Computed values

| formula | space group | system | method | result |
|---|---|---|---|---|
| CaRhBi | Pnma | (010) surface, 9.3 Å film | r²SCAN | surface energy σ 0.80 J/m2 |
| tetragonal Pb6CdTe7 | I4/mmm | neutral Cd on the Pb site (site 1 of 3), 28-atom cell, chemical potentials of the pure elements | PET-OMat-S (machine-learned potential) | E_form 0.35 eV |
| tetragonal TiCo2Al2(100) surface | I4mm | 11.2-Å-thick slab | r2SCAN+rVV10 | electron work function 3.89 eV |
| monoclinic YScGe4 | P2/c | - | r²SCAN | mean nearest-neighbour (NN) distance of yttrium for a coordination number of 12 3.169 Å; mean nearest-neighbour (NN) distance of scandium for a coordination number of 12 3.167 Å |